Sr(N₃)₂ (#97) was studied in DD-RSH-CAM with spin-orbit coupling, where its calculated DD-RSH-CAM minimum direct gap minus fundamental gap equals 0.00 eV.

pyrochlore Y₂Ti₂O₇ (#227) was studied in r2SCAN meta-GGA (remark: the crystal is unstable), where its negative of the energy of reaction with solid silicon equals 0.68 eV per Si atom.